formula, space group, method, formation energy [eV atom⁻¹]
GaPbY, "P-62m, no. 189", GGA-PBEsol, -0.44